wurtzite AlN (P63mc), Co on Al's site, charge +1, spin 5/2, about C3v symmetry, nucleus: N with 4 Al at 1.89 Å, 4.74 Å from the atom with the most spin, mean of 9 alike by DD-PBE0 on HSE06 geometries => a_iso(¹⁴N) 0.28 MHz, nitrogen-14 anisotropic hyperfine parameter (A∥ − a)/2 0.20 MHz, ¹⁴N nuclear quadrupole coupling constant 0.12 MHz, spin-up minus spin-down electron count in the atom's Voronoi cell 0.013 electrons